{"formula": "aqueous cleavage of the Ti-N bond of Ti(NH2)3-NHTi(NH2)3 (a cluster model of a nitrogen-rich nitride of Ti) by F⁻", "case": "extra explicit waters: 3, etchant: 1 M, path: new group binds to the metal first", "xc": "PBE0-D3(BJ)/SMD//B3LYP-D4", "remark": "this method missed its lab check; no saddle was found, so a constrained structure stands in for it; includes the metal's uptake of water; the metal may hold too few waters; forms with a further bridge, which can be much lower, were left out", "ΔG‡(TS2) with respect to the separated reactants for Ti–N bond scission at 25 °C [kJ mol⁻¹]": -245.9}
{"formula": "NH3-assisted hydrolysis of the Ge–Si bond in the SiGe cluster model Ge(SiH3)(OH)2-SiH3 in aqueous solution", "case": "3 extra explicit H2O, [etchant] = 1 M, associative pathway", "xc": "PBE0-D3(BJ)/SMD//B3LYP-D4", "remark": "this method missed its lab check; the vibrations don't confirm a saddle", "ΔG‡(TS2) with respect to the separated reactants for Ge–Si bond scission at 25 °C [kJ mol⁻¹]": 103.3}
{"formula": "the aqueous cleavage of the Ga-As bond of GaCl2(H2O)-AsH2 (a cluster model of GaAs) by OH⁻", "case": "3 further explicit waters, etchant at 1 mol/L, hydrolysis", "xc": "ωB97M-V/SMD//B3LYP-D4", "remark": "this method missed its lab check; in ωB97M-V/SMD it lies below a neighboring minimum, so is no barrier from that side; includes the metal's uptake of water; the metal may hold too few waters", "ΔG of TS2 vs. separated reactants (H transfer, 25 °C) [kJ mol⁻¹]": 21.0}
{"formula": "Si–O bond scission by HF(aq) at Si(OH)2-O in the Si(OH)2O(SiH2O) ring model of strained SiO2", "case": "3 extra explicit H2O, [etchant] = 1 M, associative pathway", "xc": "LC-ωPBE-D3(BJ)/SMD//B3LYP-D4", "remark": "this method missed its lab check; in ωB97M-V/SMD it lies below a neighboring minimum, so is no barrier from that side", "ΔG_TS2 (Si-O breaking + H transfer, T = 25 °C, relative to the free reactants) [kJ mol⁻¹]": -26.4}
{"formula": "neutral Ga–P bond hydrolysis in GaCl2(H2O)–PH2 (GaP cluster model) in water", "case": "model with 3 extra explicit waters, bond hydrolysis in pure water", "xc": "LC-ωPBE-D3(BJ)/SMD//B3LYP-D4", "remark": "this method missed its lab check; in ωB97M-V/SMD it lies below a neighboring minimum, so is no barrier from that side; includes the metal's uptake of water; the metal may hold too few waters", "ΔG‡(TS2) with respect to the separated reactants for Ga–P bond scission at 25 °C [kJ mol⁻¹]": 8.8}
{"formula": "aqueous cleavage of the Si-O bond of Si(OSi(OH)3)2(OH)-OSi(OH)3 (a cluster model of SiO2) by acid hydrolysis with H3O⁺", "case": "3 extra explicit H2O, [etchant] = 1 M, associative pathway", "xc": "ωB97M-V/C-PCM//B3LYP-D4", "remark": "this method missed its lab check; in ωB97M-V/SMD it lies below a neighboring minimum, so is no barrier from that side; probably too high, as the hydronium must stay beside the bond", "ΔG of TS2 vs. separated reactants (H transfer, 25 °C) [kJ mol⁻¹]": 89.9}
{"formula": "the aqueous cleavage of the Si-Si bond of SiH(SiH3)2-SiH3 (a cluster model of silicon) by NH2O⁻", "case": "3 further explicit waters, etchant at 1 mol/L, associative path", "xc": "ωB97M-V/C-PCM//B3LYP-D4", "remark": "this method missed its lab check; no saddle was found, so a constrained structure stands in for it", "ΔG‡ of TS2 (Si–Si scission, 25 °C) measured from the separated reactants [kJ mol⁻¹]": 44.9}
{"formula": "water-induced splitting of the Si–N linkage of Si(NH2)3-N(SiH3)2 (a molecular model of silicon nitride) in aqueous media", "case": "pure water, 3 explicit water molecules added, via the associative pathway", "xc": "ωB97M-V/C-PCM//B3LYP-D4", "remark": "this method missed its lab check; in ωB97M-V/SMD it lies below a neighboring minimum, so is no barrier from that side", "ΔG of TS2 vs. separated reactants (H transfer, 25 °C) [kJ mol⁻¹]": 60.5}
{"formula": "Si-H bond cleavage in SiH(SiH3)2-H (Si cluster model) by aqueous NH3", "case": "with 3 extra water molecules treated explicitly, 1 mol L⁻¹ etchant, direct pathway involving no adduct", "xc": "ωB97M-V/C-PCM//B3LYP-D4", "remark": "this method missed its lab check; in ωB97M-V/SMD it lies below a neighboring minimum, so is no barrier from that side", "ΔG of TS2 vs. separated reactants (H transfer, 25 °C) [kJ mol⁻¹]": 160.3}
{"formula": "Si-O hydrolysis step in acidic wet etching of SiO2 (modeled by the Si(OSiH3)2(OH)-OSiH3 cluster) with aqueous H3O⁺", "case": "3 extra explicit H2O, [etchant] = 1 M, associative pathway", "xc": "ωB97M-V/C-PCM//B3LYP-D4", "remark": "this method missed its lab check; in ωB97M-V/SMD it lies below a neighboring minimum, so is no barrier from that side; probably too high, as the hydronium must stay beside the bond", "ΔG of TS2 vs. separated reactants (H transfer, 25 °C) [kJ mol⁻¹]": 88.5}
{"formula": "aqueous-phase reaction of the HF2⁻ anion with the cyclic silicon nitride cluster Si(NH2)2NH(SiH2NH) that breaks the Si–N bond of Si(NH2)2-NH", "case": "3 extra explicit H2O, [etchant] = 1 M, associative pathway", "xc": "ωB97M-V/SMD//B3LYP-D4", "remark": "this method missed its lab check; in ωB97M-V/SMD it lies below a neighboring minimum, so is no barrier from that side", "ΔG‡(TS2) with respect to the separated reactants for Si–N bond scission at 25 °C [kJ mol⁻¹]": -48.4}
{"formula": "HF2⁻ attack in aqueous solution that breaks the Si–Si bond of SiH2-Si on a (100)-type edge of a ten-atom silicon cage passivated with hydrogen", "case": "3 extra explicit H2O, [etchant] = 1 M, associative pathway", "xc": "ωB97M-V/C-PCM//B3LYP-D4", "remark": "this method missed its lab check; no saddle was found, so a constrained structure stands in for it", "ΔG‡ of TS2 (Si–Si scission, 25 °C) measured from the separated reactants [kJ mol⁻¹]": 93.8}
{"formula": "aqueous Si(OSiH3)(NH2)2-NHSiH3 + HF + H3O⁺ reaction (Si–N cleavage, silicon oxynitride cluster model)", "case": "with 3 extra water molecules treated explicitly, 1 mol L⁻¹ preassembled etchant, via an associative pathway", "xc": "PBE0-D3(BJ)/SMD//B3LYP-D4", "remark": "this method missed its lab check; in ωB97M-V/SMD it lies below a neighboring minimum, so is no barrier from that side", "ΔG(separated reactants → TS2) at 25 °C with 2 H transfers in TS2 [kJ mol⁻¹]": -56.6, "TS4 Gibbs energy ΔG referenced to the separate reactants at 25 °C (transfer of hydrogen) [kJ mol⁻¹]": -74.5}
{"formula": "Si–O bond cleavage in Si(OSiH3)2(OH)-OSiH3 (a cluster model of SiO2) by aqueous NH2OH attacking through its O atom", "case": "3 extra explicit H2O, [etchant] = 1 M, associative pathway", "xc": "r²SCAN-D4/SMD//B3LYP-D4", "remark": "this method missed its lab check; in ωB97M-V/SMD it lies below a neighboring minimum, so is no barrier from that side", "ΔG of TS2 vs. separated reactants (H transfer, 25 °C) [kJ mol⁻¹]": 76.8, "Gibbs free energy change from the isolated reactants to transition state 3 (silicon–oxygen bond scission) at 25 °C [kJ mol⁻¹]": 81.6}
{"formula": "Si–N bond rupture upon H3PO4 attack on the silicon nitride model compound Si(NHSiH3)(NH2)2-NH2 in aqueous media", "case": "3 extra explicit H2O, [etchant] = 1 M, associative pathway", "xc": "ωB97M-V/C-PCM//B3LYP-D4", "remark": "this method missed its lab check; in ωB97M-V/SMD it lies below a neighboring minimum, so is no barrier from that side", "ΔG(separated reactants → TS2) at 25 °C with 2 H transfers in TS2 [kJ mol⁻¹]": -2.7}
{"formula": "aqueous cleavage of the Ge-O bond of Ge(OH)3-OH by H2O2 (keeping its O-O bond)", "case": "3 extra explicit H2O, [etchant] = 1 M, associative pathway", "xc": "PBE0-D3(BJ)/SMD//B3LYP-D4", "remark": "this method missed its lab check; in ωB97M-V/SMD it lies below a neighboring minimum, so is no barrier from that side", "ΔG of TS2 vs. separated reactants (H transfer, 25 °C) [kJ mol⁻¹]": 43.7}